First-principles data

Task: estimate the DFT-r2SCAN result for Sr(OH)Cl (strontium hydroxide chloride) (space group P63mc).
Answer: B/G 2.28, longitudinal speed of sound 4.49 km s⁻¹, transverse speed of sound 2.36 km s⁻¹, average sound speed v_avg 2.64 km s⁻¹, Debye temperature 297 K and κ_min 0.73 W/mK

Q: What does DFT-r2SCAN give for CoGaSn2Te (space group P4/mmm)?
A: The tellurium 5p band centre (filled states only, Fermi level at zero) is -2.30 eV.

Task: estimate the r²SCAN+rVV10 result for AgAlCr4Te8 (space group F-43m).
Answer: elastic constant C11 84.5 GPa, elastic constant C12 46.7 GPa and elastic constant C44 29.6 GPa

Q: What does r²SCAN+rVV10 give for KAgSiAs2 (space group Cmme)?
A: The ΔH_f is -0.26 eV per atom.

Task: estimate the DFT-r2SCAN result for Rb2KHgF5 (space group Immm).
Answer: occupation n_2p per F atom 5.8 and DOS-weighted average of E − E_VBM over occupied F 2p states -2.28 eV

Q: What does DFT-r2SCAN give for CaZnOS (calcium zinc oxysulfide) (space group P63mc)?
A: The occupation n_3d per Zn atom is 10, the DOS-weighted average of E − E_VBM over occupied Zn 3d states is -5.66 eV, the occupation n_2p per O atom is 5.4, the DOS-weighted average of E − E_VBM over occupied O 2p states is -1.76 eV, the occupation n_3p per S atom is 5.3 and the DOS-weighted average of E − E_VBM over occupied S 3p states is -2.24 eV.

Q: What does DFT-r2SCAN give for CuAg12Au5 (space group C2/m)?
A: The Bader partial charge averaged over Cu sites is 0.20 e, the Bader partial charge averaged over Ag sites is 0.12 e and the Bader partial charge averaged over Au sites is -0.32 e.

Task: estimate the r²SCAN+rVV10 result for LaBiSb2 (space group P4/mmm).
Answer: bulk modulus 61 GPa

Task: estimate the DFT-r2SCAN result for InZr2(PO4)3 (space group R-3c).
Answer: elastic constant C11 173 GPa, elastic constant C12 88.8 GPa, elastic constant C13 105 GPa, elastic constant C33 189 GPa, elastic constant C44 72.2 GPa and elastic constant C14 -13.1 GPa

Q: What does DFT-r2SCAN give for CrAl5 (space group R-3c)?
A: The volume-normalized absorption cross section of a small nanosphere in water (400–700 nm) is 7.1 μm²/μm³ and the volume-normalized absorption cross section of a small nanosphere in water (700–1350 nm) is 2.5 μm²/μm³.

Task: estimate the r²SCAN + SOC result for Ag2CdSiTe3S (space group Cm).
Answer: valence-band spin splitting Δ_v 68 meV, valence-band spin-splitting strength α_v 0.57 eV Å, spin-orbit-induced spin splitting in the conduction band 10 meV and spin-splitting coefficient α_CB 0.55 eV Å

Q: What does DFT-r2SCAN give for YScFe4B4 (space group P4/mmm)?
A: The EFG V_zz (Y) is -7.41 ×10²¹ V/m², the quadrupole asymmetry parameter for yttrium is 0.00, the EFG V_zz (Sc) is -2.85 ×10²¹ V/m², the quadrupole asymmetry parameter for scandium is 0.00, the magnitude of C_Q(Sc) is 15.2 MHz and the highest zero-field quadrupole resonance frequency of the Sc nuclei is 3.25 MHz.

Task: estimate the DFT-r2SCAN result for ScTiRhPt (space group F-43m) (remark: elastically unstable).
Answer: elastic constant C11 151 GPa, elastic constant C12 167 GPa and elastic constant C44 31.0 GPa

Q: What does DFT-r2SCAN give for SrLaN4 (space group C2)?
A: The EFG V_zz (Sr) is 3.89 ×10²¹ V/m², the quadrupole asymmetry parameter for strontium is 0.39, the magnitude of C_Q(Sr) is 28.7 MHz, the highest zero-field quadrupole resonance frequency of the Sr nuclei is 4.72 MHz, the EFG V_zz (La) is 9.02 ×10²¹ V/m² and the quadrupole asymmetry parameter for lanthanum is 0.44.

Task: estimate the DFT-r2SCAN result for RhCu2Zn5 (space group I4/mmm).
Answer: real part of the dielectric function at 633 nm -13 and imaginary permittivity ε″ at 633 nm 12

Task: estimate the DFT-r2SCAN result for Y2Rh5ZnGe2 (space group P4/mbm).
Answer: ΔH_f -0.79 eV per atom